{"formula": "IrPt3Zn4", "sg": "P4/mmm", "xc": "r²SCAN", "states at Fermi level with spin-orbit coupling [per eV per atom]": 0.34, "cohesive energy with spin-orbit coupling [eV/atom]": 3.94}
{"formula": "CsHg₂", "sg": "Imma", "xc": "r²SCAN", "states at Fermi level with spin-orbit coupling [per eV per atom]": 0.64}
{"formula": "V₆NiPt", "sg": "Pm-3", "xc": "r²SCAN", "states at Fermi level with spin-orbit coupling [per eV per atom]": 1.09, "cohesive energy with spin-orbit coupling [eV/atom]": 5.02}
{"formula": "ZnAm6Si2S14", "sg": "P3", "xc": "r²SCAN", "states at Fermi level with spin-orbit coupling [per eV per atom]": 0.69}
{"formula": "HfMn₁₂", "sg": "C2", "xc": "r²SCAN", "states at Fermi level with spin-orbit coupling [per eV per atom]": 0.54, "cohesive energy with spin-orbit coupling [eV/atom]": 3.42}
{"formula": "WMoCo₂P₄", "sg": "P-6m2", "xc": "r²SCAN", "states at Fermi level with spin-orbit coupling [per eV per atom]": 0.46}
{"formula": "Cs3Y2ZrTe6", "sg": "C2/m", "xc": "r2SCAN+rVV10", "states at Fermi level with spin-orbit coupling [per eV per atom]": 0.12}
{"formula": "TaNiSi", "sg": "Pnma", "xc": "r²SCAN", "states at Fermi level with spin-orbit coupling [per eV per atom]": 0.53, "cohesive energy with spin-orbit coupling [eV/atom]": 6.29}